First-principles data

InSb₃ [P4/nmm, tetragonal] by r2SCAN+rVV10 -> width of hyperbolic range 0.32 eV, mean interband ε2 from 800 to 2500 nm 29
Y₂AgAu₃Zn₄ [P-4m2, tetragonal] by DFT (r2SCAN) -> width of hyperbolic range 0.00 eV, mean interband ε2 from 800 to 2500 nm 42